We ran PBEsol on HSE06 geometries on a N dopant on an O site paired with an Al dopant on a Ge site in alpha-quartz GeO2 (charge +1, spin 1/2, about C1 symmetry, nucleus: Ge with 4 O at 1.71 to 1.77 Å, 4.21 Å from the atom with the most spin) (remark: the sign means little, as η is near 1) and found that its germanium-73 quadrupole coupling constant (QCC) is -21.5 MHz.